Relaxed structures from a DFT study of these cases:
- interstitial S in TiAlN2 (I41/amd)
- a neutral Al vacancy in TiAlN2 (I41/amd); reconstructed, with one Ti atom moved from its own site to a site of Al
- S trapped at a vacancy of Al in TiAlN2 (I41/amd)
- a neutral N vacancy in TiAlN2 (I41/amd)
- S trapped at a vacancy of N in TiAlN2 (I41/amd)
- a neutral Ti vacancy in TiAlN2 (I41/amd); reconstructed, with one Al atom moved from its own site to a site of Ti
- S trapped at a vacancy of Ti in TiAlN2 (I41/amd)
- S migration by the interstitial mechanism in TiAlN2 (I41/amd); at rest S takes a site of N and pushes that atom out

They can include metastable forms, forms that only their symmetry keeps from distorting, and reference structures, such as a clean host or a free molecule. Many lattices were held, and may come from another functional. Learned potentials proposed many of the starting structures, and made any amorphous part.

A supercell (32 Al, 64 N, 1 S and 31 Ti atoms), relaxed in r2SCAN:
128
Lattice="-8.3154 -8.3154 0 8.3154 -8.3154 0 0 8.3154 8.3222" pbc="T T T"
Al -2.028 -14.58 0.005
Ti -4.156 -12.468 -0.001
Al -2.08 -10.405 0
Al 2.088 -10.392 0.006
Ti -4.141 -8.315 0.038
Al -6.268 -6.259 0.012
Al -2.08 -6.224 0
Al 2.087 -6.238 0.006
Ti -4.156 -4.161 -0.001
Al 2.047 -2.055 0.012
Al -2.028 -2.049 0.005
N 2.08 -12.467 0.094
N -2.072 -12.433 0.069
N -6.292 -8.315 0.072
N -2.089 -8.315 0.13
N 2.086 -8.315 0.089
N -2.072 -4.196 0.069
N 2.08 -4.162 0.094
Al -0.01 0.001 0.087
S 5.372 -8.315 1.729
N -2.076 -10.392 1.976
N 2.075 -10.401 1.987
N -6.232 -6.212 1.989
N -2.076 -6.237 1.976
N 2.075 -6.228 1.987
N 6.303 -5.987 1.978
N -2.012 -2.327 1.978
N 2.083 -2.102 1.989
Al -2.076 -12.411 2.077
Ti -4.166 -10.389 2.072
Ti 0.009 -10.401 2.067
Al -2.065 -8.315 2.082
Al 1.995 -8.315 2.103
Ti 4.224 -6.273 2.077
Ti -4.166 -6.24 2.072
Ti 0.009 -6.228 2.067
Ti 8.264 -6.229 2.113
Al -2.076 -4.218 2.077
Al 2.089 -4.17 2.083
Al -6.226 -4.144 2.083
Ti -0.051 -2.085 2.113
Ti -4.091 -2.041 2.077
N 0.116 0.001 2.111
Al 2.061 0.001 2.075
N 0.039 -12.455 2.18
N -4.176 -8.315 2.185
N -0.006 -8.315 2.186
N -4.165 -4.152 2.177
N 0.039 -4.175 2.18
N 4.151 -4.162 2.177
N 3.853 -8.315 2.502
N -2.075 -8.315 4.031
N 1.987 -8.315 4.123
Ti 6.231 -6.255 4.093
N -6.236 -4.156 4.073
N -2.076 -4.165 4.082
N 2.079 -4.158 4.073
N 6.239 -4.149 4.082
Ti -2.084 -2.058 4.093
Al -0.085 0.001 4.088
N 2.089 0.001 4.066
Al 4.137 0.001 4.148
Al -0.003 -12.453 4.16
Al -0.006 -8.315 4.172
Ti -6.238 -6.238 4.154
Ti -2.08 -6.244 4.169
Ti 2.076 -6.243 4.185
Al -0.003 -4.176 4.16
Al 4.161 -4.167 4.156
Al -4.154 -4.147 4.156
Ti -6.239 -2.071 4.185
N -0.007 -2.068 4.249
Ti 2.078 -2.076 4.154
Ti 6.236 -2.07 4.169
N -2.097 0.001 4.243
N -0.007 2.07 4.249
N -0.001 -10.4 4.267
N -4.162 -6.232 4.259
N -0.001 -6.23 4.267
N 4.154 -6.225 4.282
N -4.161 -2.089 4.283
N 4.154 -2.082 4.259
Al -4.105 0.001 4.315
N -4.158 -4.16 6.144
N 0 -4.162 6.145
N 4.158 -4.154 6.144
N -0.001 0.001 6.13
N 4.161 0.001 6.124
N 0 4.164 6.145
Ti -2.09 -8.315 6.17
N 0.006 -8.315 6.166
Ti 2.071 -8.315 6.213
Al -4.161 -6.217 6.233
Ti -2.072 -4.168 6.249
Ti 2.074 -4.158 6.247
Al -0.009 -2.078 6.23
Al 4.155 -2.097 6.233
N -4.176 0.001 6.211
Ti 2.026 0.001 6.205
Al -0.009 2.079 6.23
Ti -2.072 4.169 6.249
Ti 2.074 4.159 6.247
Al -0.002 -10.369 6.262
Al -0.002 -6.261 6.262
N -2.077 -6.226 6.327
N 2.077 -6.235 6.348
N -6.239 -2.079 6.348
Al -4.151 -2.094 6.258
N -2.077 -2.075 6.34
N 2.069 -2.078 6.334
N 6.239 -2.088 6.327
Ti -2.047 0.001 6.32
Al -4.151 2.095 6.258
N -2.077 2.077 6.34
N 2.069 2.079 6.334
N 0.008 -6.292 8.242
N -4.164 -2.08 8.228
N 0.007 -2.077 8.214
N 4.157 -2.085 8.198
Ti 4.123 0.001 8.232
N 6.389 0.001 8.166
N -4.164 2.081 8.228
N 0.007 2.079 8.214
N 4.157 2.087 8.198
N 0.008 6.293 8.242
Ti 0.005 -4.128 8.321
Ti -0.012 0.001 8.315
Ti 0.005 4.13 8.321

A supercell (32 Al, 64 N, 1 S and 31 Ti atoms), relaxed in r2SCAN:
128
Lattice="-8.3154 -8.3154 0 8.3154 -8.3154 0 0 8.3154 8.3222" pbc="T T T"
Ti -0.007 -12.458 0.003
Al -2.082 -10.411 0.013
Al 2.092 -10.387 0.004
Ti -4.144 -8.316 0.011
Ti -0.011 -8.313 0.004
Al -6.263 -6.263 0.007
Al 6.262 -6.345 0.046
Al 2.085 -6.242 0.006
N -2.078 -4.266 0.034
Ti 4.162 -4.158 0.003
Al 2.041 -2.049 0.004
N -2.077 -12.452 0.091
N 2.074 -12.473 0.089
N -6.284 -8.313 0.053
N -2.085 -8.311 0.136
N 2.085 -8.314 0.075
Ti 4.189 -8.321 0.097
N 2.074 -4.154 0.089
Al -0.024 0.003 0.066
N -2.077 -2.4 1.624
N -2.081 -10.401 1.975
N 2.083 -10.403 1.983
N -6.218 -6.196 1.986
N -2.082 -6.246 1.979
N 2.058 -6.201 1.982
N 6.239 -6.123 1.993
N 2.068 -2.094 1.987
Al -2.085 -12.467 2.071
Ti 0.002 -10.398 2.071
Ti 4.188 -10.34 2.072
Al -6.198 -8.306 2.065
Al -2.073 -8.306 2.082
Al 2.02 -8.302 2.083
Ti 4.19 -6.284 2.078
Ti -4.173 -6.231 2.07
Ti 0.006 -6.224 2.058
Al -6.225 -4.156 2.073
Al -2.091 -4.247 2.056
Al 2.077 -4.16 2.074
Ti -0.039 -2.067 2.117
Ti 4.151 -2.08 2.075
N 0.235 0.059 2.121
Ti -0.032 2.055 2.12
N 0.016 -12.476 2.177
N -4.173 -8.312 2.18
N 0.003 -8.311 2.187
N 3.916 -8.255 2.189
N -4.168 -4.166 2.176
N 0.007 -4.159 2.179
N 4.141 -4.154 2.178
S -2.074 -0.901 2.404
N -2.081 -8.316 4.027
Ti -2.08 -10.381 4.139
N 2.041 -8.311 4.09
Ti 6.236 -6.266 4.068
N -6.235 -4.152 4.067
N -2.079 -4.151 4.069
N 2.072 -4.155 4.067
N 6.239 -4.159 4.074
Al 0.007 0.021 4.144
N 2.103 0.003 4.085
Al -0.004 -12.461 4.157
Al 0.012 -8.31 4.162
Al 4.161 -8.293 4.153
Ti -6.226 -6.228 4.162
Ti -2.083 -6.242 4.179
Ti 2.069 -6.23 4.177
Al -4.16 -4.151 4.155
Al -0.001 -4.173 4.162
Al 4.16 -4.164 4.152
Ti -6.239 -2.077 4.166
Ti 2.083 -2.082 4.154
Al 4.135 0.002 4.152
N 0.004 -10.391 4.258
N -4.16 -6.23 4.263
N -0.001 -6.232 4.264
N 4.151 -6.231 4.259
N -4.166 -2.079 4.29
Ti -2.079 -2.11 4.272
N 0.01 -2.073 4.287
N 4.152 -2.079 4.256
N -2.078 0.091 4.323
N 0.005 2.078 4.259
Ti -2.095 -8.285 6.143
N -4.16 -4.167 6.149
N 4.154 -4.16 6.133
N 4.162 0.003 6.146
N 0.002 4.165 6.139
Al 0.021 -10.364 6.24
N 0.001 -8.311 6.166
Ti 2.103 -8.308 6.206
N -0.001 -4.176 6.154
Ti 2.074 -4.166 6.244
Al 4.138 -2.071 6.232
N -4.174 0.004 6.16
N 0.016 0.003 6.151
Ti 2.065 0.006 6.232
Al -4.15 2.079 6.239
Al -0.007 2.074 6.237
Ti 2.078 4.157 6.244
Al 0.002 -6.265 6.265
N -2.081 -6.241 6.34
N 2.076 -6.238 6.339
Ti -2.078 -4.206 6.278
N -6.233 -2.076 6.336
Al -4.179 -2.082 6.259
Al 0.021 -2.077 6.256
N 2.075 -2.079 6.34
N 6.236 -2.089 6.267
Ti -2.073 0.002 6.33
N -2.078 2.077 6.332
N 2.081 2.08 6.344
Al 4.152 2.071 6.257
Ti -2.078 4.15 6.255
N -2.078 -2.074 6.367
N -0.004 -6.31 8.246
N -4.165 -2.079 8.226
N 0.004 -2.082 8.222
N 4.149 -2.079 8.202
Al 6.267 -1.99 8.151
N 6.284 -0.013 8.208
N -4.172 2.074 8.219
N 0.01 2.077 8.213
N 4.164 2.07 8.235
N 0.011 6.31 8.218
Ti 4.165 -4.16 8.304
Al -2.085 2.072 8.316
Ti -0.012 4.134 8.309
